Task: estimate the DFT-r2SCAN result for gallium monoarsenide (GaAs) in F-43m, cubic (stretched along [110], otherwise unconstrained).
Answer: shortest Ga-As distance (among the unstrained crystal's neighbours, at the highest stress) 2.44 Å and longest Ga-As distance (among the unstrained crystal's neighbours, at the highest stress) 2.73 Å